Y16Rh15Cd (Fm-3m), Cd in dilute solid solution by r²SCAN (remark: with the Cd on Y) => impurity solution enthalpy -0.18 eV, dopant solution energy at the solubility limit 0.08 eV, volume change per dopant atom -9.0 Å3, solute-vacancy binding energy 0.14 eV
NiCu47Sn16 (Cm), Ni in dilute solid solution by r²SCAN => impurity solution enthalpy -0.20 eV, dopant solution energy at the solubility limit 0.27 eV, volume change per dopant atom -2.4 Å3, solute-vacancy binding energy 0.04 eV
PdV47N24 (Cm), Pd in dilute solid solution by r²SCAN => impurity solution enthalpy 2.43 eV, dopant solution energy at the solubility limit 2.62 eV, volume change per dopant atom 3.9 Å3, solute-vacancy binding energy 1.70 eV
RhNb15N16 (Fmm2), dilute Rh solute by r²SCAN => impurity solution enthalpy 2.43 eV, dopant solution energy at the solubility limit 2.68 eV, volume change per dopant atom 1.0 Å3, solute-vacancy binding energy 0.33 eV
RhPd15B8 (Cm), Rh in dilute solid solution by r²SCAN => impurity solution enthalpy -0.62 eV, dopant solution energy at the solubility limit 0.07 eV, volume change per dopant atom -1.1 Å3, solute-vacancy binding energy -0.28 eV
ScTi7Al24 (P4/mmm), Sc in dilute solid solution by r²SCAN => impurity solution enthalpy -1.32 eV, dopant solution energy at the solubility limit 0.61 eV, volume change per dopant atom 7.1 Å3
Pd16PbSi15 (Cm), dilute Pb solute by r²SCAN => impurity solution enthalpy 1.35 eV, dopant solution energy at the solubility limit 1.35 eV, volume change per dopant atom 12.3 Å3, solute-vacancy binding energy 0.36 eV
CrPd16Si15 (Cm), dilute Cr solute by r²SCAN (remark: with the Cr on Pd) => impurity solution enthalpy -0.11 eV, dopant solution energy at the solubility limit 0.69 eV, volume change per dopant atom -2.9 Å3, solute-vacancy binding energy -0.24 eV
Pt15GaSi24 (P3m1), Ga in dilute solid solution by r²SCAN (remark: with the Ga on Si) => impurity solution enthalpy -0.66 eV, dopant solution energy at the solubility limit -0.28 eV, volume change per dopant atom 1.6 Å3, solute-vacancy binding energy -0.19 eV
Ta24W7Mn (Fmmm), Mn in dilute solid solution by r²SCAN => impurity solution enthalpy 0.24 eV, dopant solution energy at the solubility limit 0.50 eV, volume change per dopant atom -4.9 Å3, solute-vacancy binding energy 0.30 eV
VPd15B8 (Cm), V in dilute solid solution by r²SCAN => impurity solution enthalpy 0.56 eV, dopant solution energy at the solubility limit 2.33 eV, volume change per dopant atom 0.7 Å3, solute-vacancy binding energy 0.22 eV
Hf24CrGe15 (Imm2), Cr in dilute solid solution by r²SCAN (remark: with the Cr on Hf) => impurity solution enthalpy 0.75 eV, dopant solution energy at the solubility limit 0.78 eV, volume change per dopant atom -5.0 Å3, solute-vacancy binding energy 0.48 eV
PtCu24Al7 (Imm2), dilute Pt solute by r²SCAN (remark: with the Pt on Cu) => impurity solution enthalpy -1.23 eV, dopant solution energy at the solubility limit 0.48 eV, volume change per dopant atom 4.5 Å3, solute-vacancy binding energy 0.16 eV
MnAl31 (Pm-3m), dilute Mn solute by r²SCAN => impurity solution enthalpy -0.61 eV, dopant solution energy at the solubility limit 0.31 eV, volume change per dopant atom -4.0 Å3, solute-vacancy binding energy -0.14 eV
Zr15GaSi16 (C2), Ga in dilute solid solution by r²SCAN (remark: with the Ga on Si) => impurity solution enthalpy -1.00 eV, dopant solution energy at the solubility limit -0.15 eV, volume change per dopant atom 2.8 Å3, solute-vacancy binding energy -0.26 eV
Ni15BeSi24 (P3m1), Be in dilute solid solution by r²SCAN (remark: with the Be on Si) => impurity solution enthalpy 0.42 eV, dopant solution energy at the solubility limit 0.92 eV, volume change per dopant atom -3.0 Å3, solute-vacancy binding energy 0.04 eV
Ru15GeB24 (P3m1), Ge in dilute solid solution by r²SCAN (remark: with the Ge on B) => impurity solution enthalpy 2.03 eV, dopant solution energy at the solubility limit 2.34 eV, volume change per dopant atom 10.7 Å3, solute-vacancy binding energy 0.27 eV
Sc15CoGe32 (Cm), dilute Co solute by r²SCAN (remark: with the Co on Ge) => impurity solution enthalpy 1.10 eV, dopant solution energy at the solubility limit 1.42 eV, volume change per dopant atom -1.9 Å3, solute-vacancy binding energy 0.84 eV
CaY15Si16 (Cmm2), Ca in dilute solid solution by r²SCAN => impurity solution enthalpy -0.83 eV, dopant solution energy at the solubility limit 0.20 eV, volume change per dopant atom 2.6 Å3, solute-vacancy binding energy 0.09 eV
MgPd16Si15 (Cm), dilute Mg solute by r²SCAN => impurity solution enthalpy -0.62 eV, dopant solution energy at the solubility limit 0.14 eV, volume change per dopant atom 2.8 Å3, solute-vacancy binding energy -0.11 eV
NiAg40Au15 (P1), Ni in dilute solid solution by r²SCAN (remark: with the Ni on Ag) => impurity solution enthalpy 0.79 eV, dopant solution energy at the solubility limit 0.79 eV, volume change per dopant atom -6.9 Å3, solute-vacancy binding energy -0.05 eV
Ti15SiN16 (Im-3m), Si in dilute solid solution by r²SCAN => impurity solution enthalpy 1.00 eV, dopant solution energy at the solubility limit 2.22 eV, volume change per dopant atom -2.8 Å3, solute-vacancy binding energy -0.02 eV
YRh16Pt7 (Cm), Y in dilute solid solution by r²SCAN (remark: with the Y on Rh) => impurity solution enthalpy -1.97 eV, dopant solution energy at the solubility limit 2.26 eV, volume change per dopant atom 9.3 Å3, solute-vacancy binding energy 0.35 eV
Sc7HfB16 (P6/mmm), Hf in dilute solid solution by r²SCAN => impurity solution enthalpy -3.22 eV, dopant solution energy at the solubility limit 0.04 eV, volume change per dopant atom -0.6 Å3